{"formula": "CsRbCaH4", "sg": "I4mm", "xc": "r2SCAN", "energy of formation [eV per atom]": -0.44}
{"formula": "V6CuPd", "sg": "Pm-3", "xc": "PBEsol", "volume [Å³ per atom]": 13.0}
{"formula": "Ca2TiO4", "sg": "Pbam", "xc": "rigid-ion Morse (force field)", "bulk modulus [GPa]": 140}
{"formula": "Cs2SnH6", "sg": "P-3m1", "xc": "HSE06", "elastic constant C13 [GPa]": 5.56, "elastic constant C33 [GPa]": 15.66, "elastic constant C44 [GPa]": 7.08, "Poisson's ratio (Hill average)": 0.231, "longitudinal speed of sound in a polycrystal [km/s]": 2.488, "transverse speed of sound in a polycrystal [km/s]": 1.471}
{"formula": "BaIn5", "sg": "P6/mmm", "xc": "PET-OMat-S (machine-learned potential)", "volume [Å³ per atom]": 30.9}
{"formula": "CaSn5Te6", "sg": "C2/m", "xc": "PET-OMat-S (machine-learned potential)", "shear modulus (Hill average) [GPa]": 20.53, "Young's modulus (Hill average) [GPa]": 52.71, "Poisson's ratio (Hill average)": 0.284, "longitudinal speed of sound in a polycrystal [km/s]": 3.410, "transverse speed of sound in a polycrystal [km/s]": 1.874, "elastic Debye temperature [K]": 193.7}
{"formula": "germanium disulfide", "sg": "I-42d", "case": "+3% biaxial strain parallel to (001)", "xc": "HSE06", "computed smallest direct gap [eV]": 3.861, "energy relative to the unstrained cell [meV/atom]": 2.760, "mean in-plane stress, positive in tension [GPa]": 0.603}
{"formula": "Na2AgTlBr3Cl3", "sg": "P1", "xc": "PBEsol", "computed band gap [eV]": 0.38}
{"formula": "HfTaNbIr", "sg": "F-43m", "xc": "PBEsol", "volume [Å³ per atom]": 16.9}
{"formula": "TiSn2Se6", "sg": "C2/m", "case": "uniaxial strain ∥ [010]: -1.2%", "xc": "HSE06+D3(BJ)", "computed smallest direct gap [eV]": 1.021}
{"formula": "Zr2Bi", "sg": "I4/mmm", "case": "constrained to the Ti2Bi lattice", "xc": "HSE06", "remark": "without LO-TO splitting", "top optical phonon [cm⁻¹]": 270}
{"formula": "La2AuGe", "sg": "Fm-3m", "xc": "AM05", "density of states within about 0.2 eV of the Fermi level [states/eV per atom]": 1.105, "mean Fermi velocity [10⁵ m/s]": 2.564}
{"formula": "LiCaN", "sg": "P42/mmc", "xc": "PET-MAD-S 1.6 (machine-learned potential)", "remark": "without LO-TO splitting", "top optical phonon [cm⁻¹]": 739}
{"formula": "Cs2NaTaTe2Se2", "sg": "C2", "xc": "TM", "mean electron mass [electron masses]": 0.80}
{"formula": "TiTaMnNi", "sg": "F-43m", "case": "under biaxial strain of +1% in the (001) plane, other dimensions fixed", "xc": "PBEsol", "computed band gap [eV]": 0.00}
{"formula": "Ru3Sn2Si", "sg": "Cmmm", "xc": "r2SCAN", "volume [Å³ per atom]": 15.2}